RuCp2 adsorbed on bare tetragonal SrTiO3(001), TiO2-ended, coverage 0.83 per nm², intact
functional: rev-vdW-DF2//r²SCAN+rVV10
remark: not checked against measurements; the real surface's reconstruction is left out
adsorption energy (negative if bound): -0.72 eV

SiH2I2 adsorbed on Ni/Si-terminated NiSi(111) precovered with 6.9 Cl per nm², 1.16 nm² cell
functional: RPBE//rev-vdW-DF2
remark: the same calculation in rev-vdW-DF2 missed its lab check on clean surfaces; it may split as it lands
adsorption energy E_ads (negative = bound): 0.32 eV

CH₃OH on PF₃-precovered Ir(111) (2.9 PF₃/nm²), 1.03 nm² cell
functional: rev-vdW-DF2
remark: this method missed its lab check on clean surfaces
adsorption energy E_ads (negative = bound): -0.76 eV
change in E_ads with respect to the pristine surface (positive = less strongly bound): -0.05 eV

AlCl(ads) on (Al,Rh)-terminated RhAl(110) with Cl preadsorbed at 5.9 nm⁻², 1.01 nm² cell
functional: RPBE//rev-vdW-DF2
remark: the same calculation in rev-vdW-DF2 missed its lab check on clean surfaces; an adsorbed state may be short-lived
adsorption energy E_ads (negative = bound): -1.87 eV
change in E_ads with respect to the pristine surface (positive = less strongly bound): 0.80 eV

Ta(NMe2)5 adsorbed on GaN(0001), with OH on three in four of the top Ga atoms and H2O on the rest, coverage 0.95 per nm², intact
functional: ωB97M-V//r²SCAN+rVV10
remark: not checked against measurements; the slab has an unscreened polarization field; the surface is metastable, as it has a lower form
adsorption energy (negative if bound): -0.89 eV

C₂H₄ adsorbed on the hydroxylated monoclinic HfO₂ (001) surface (7.6 bridging OH/nm²), coverage 0.95 per nm², intact
functional: RPBE-D3//r²SCAN+rVV10
remark: not checked against measurements
adsorption energy (negative if bound): -0.39 eV

N₂ adsorbed on hydroxylated β-Ga₂O₃(010) with 5.8 terminal OH and 5.8 bridging OH per nm², coverage 0.73 per nm², intact
functional: r²SCAN+rVV10
remark: not checked against measurements
adsorption energy (negative if bound): -0.20 eV

Si₂Cl₆ on clean AlN(101̄0), coverage 1.08 per nm², intact
functional: rev-vdW-DF2//r²SCAN+rVV10
remark: not checked against measurements; at best metastable, as a reacted form is lower in r2SCAN+rVV10
adsorption energy (negative if bound): -0.99 eV